Al₂CuNiPt₂Ti₂ (space group P-4m2), Zn substitutional on Cu, 1 in 4 | r2SCAN | substitutional energy 0.14 eV
Al₁₀Cu₄Ru (space group I4/mmm), Sn substitutional on Al (site 1 of 3), 1 in 20 | optB88-vdW (remark: doubtful: it includes the strain energy of another functional's geometry) | substitutional energy 0.69 eV
SnNbHf₂S₈ (space group P2/m) | rVV10 | density of states N(E) averaged over approximately EF ± 0.4 eV 0.286 states/eV per atom
(001)-oriented SnGe₂ surface (space group C2/m), 8.2 Å film, hydrogen-capped | HSE06 (remark: doubtful: this k-mesh is coarse for a metal) | E_vac − E_CBM 3.54 eV
HfRhGe (space group P-62m), (10-10) surface, 17.0 Å film | r2SCAN | nearest-neighbor distance averaged over all atoms 2.594 Å | z_max − z_min of the slab's atomic positions 15.73 Å | minimum distance between any two atoms 2.473 Å
RuRh2Pt6 (space group C2/m), neutral Ru-on-Rh antisite, 36-atom cell, from the pure elements | HSE06 (remark: doubtful: it includes the strain energy of another functional's geometry) | formation energy E_f 0.06 eV
(11-20)-oriented AlInAs₂ surface (space group P3m1), 12.4 Å film | HSE06 | E_vac − E_CBM 3.72 eV
Al₆C₃N₂ (space group R-3m), Nb substitutional on Al (next to 1 N), 1 in 24 | LDA (remark: doubtful: it includes the strain energy of another functional's geometry) | substitutional energy 1.90 eV
Pd14CuBi (space group Amm2), neutral Cu-on-Pd antisite (site 2 of 7), 32-atom cell | PBEsol | density of states N(E) averaged over approximately EF ± 0.4 eV 1.261 states/eV per atom
CsFeF4 (space group Pbcm), Co substituting for Fe, 12.5% Co | r2SCAN (remark: not the ground state) | total magnetization of the cell 39 Bohr magnetons | maximum local spin moment 4.153 Bohr magnetons
In₄ZnMgO₈ (space group R3m), neutral O vacancy defect (next to 3 In and 1 Zn), 28-atom cell, from the pure elements | SevenNet-0 (machine-learned potential) | formation energy E_f 4.05 eV
ZrHfS₂Se₂ (space group Cm) | rev-vdW-DF2 (remark: doubtful: it includes the strain energy of another functional's geometry) | ΔEf -1.57 eV atom⁻¹
Au₆Rb₄Cs₂SbAs₃ (space group Pm) | r2SCAN | electron band mass 0.29 m_0
BaSrAu6Ga4 (space group P6/mmm) | PBEsol+D3(BJ) (remark: doubtful: it includes the strain energy of another functional's geometry) | ΔEf -0.47 eV atom⁻¹
(101)-oriented Cu₇Ag₃ surface (space group P4/mmm), 11.2 Å film | HSE06 | calculated bandgap 0.00 eV
2H-niobium(IV) sulfide, Gd substitutional on Nb, 1 in 8 | MS-B86bl | density of states N(E) averaged over approximately EF ± 0.4 eV 0.454 states/eV per atom | spin polarization ratio near the Fermi energy 11.36 % | maximum local spin moment 6.835 Bohr magnetons
CsNa2H2F (space group Immm) | HSE06 | calculated bandgap 3.77 eV
(11-20)-oriented InBaTeO₆ surface (space group P312), 8.2 Å film | r2SCAN | surface energy 1.02 J/m²
NbW₂TiSe₈ (space group P-6m2), In substitutional on W, 12.5% In | N12-SX | density of states N(E) averaged over approximately EF ± 0.4 eV 0.305 states/eV per atom
(100)-oriented Zn₉Hf₂Sc surface (space group C2/m), 8.4 Å film | HSE06 | electron work function 3.99 eV
GaTi₃C (space group Cmmm), neutral Ga vacancy defect, 30-atom cell | r2SCAN | avg. 1NN radial relaxation around the defect (+ outward, − inward) 0.020 Å | displacement d_max of the most displaced host atom 0.201 Å
GaPd₄La₂As₃ (space group C222), Ag substitutional on Pd (site 3 of 3), 1 in 12 | PBEsol | substitutional energy 1.29 eV
KZrTe2 (space group R3m) | MACE-MPA-0 (machine-learned potential) | softest optical mode frequency at q = 0 (negative if unstable) 88.98 cm-1
ScGeSe3 (space group Cmc21), sheet, 1 layer | HSEsol | calculated bandgap 0.00 eV